First-principles data

## Si2CGe [Pmc21], (110) surface, 9.0 Å film
PBE+D3 results
CBM depth below vacuum: 4.21 eV

## orthorhombic strontium stannate(001) surface [Pnma], 11.6-Å-thick slab
PBE results
CBM depth below vacuum: 4.62 eV